Calculated properties

formula	system	theory	remark	isotropic part of the ⁴⁷Ti hyperfine tensor [MHz]	⁴⁷Ti anisotropic hyperfine coupling b (A∥ = a + 2b) [MHz]
rutile (TiO2)	Mo(Ti) defect, charge 0, spin 1, about C2h symmetry, nucleus: Ti with 6 O at 1.89 to 2.00 Å, 2.97 Å from the atom with the most spin, mean of 2 alike	HSE06 hybrid DFT	hardly checked against measurements for such a metal	-2.94	0.03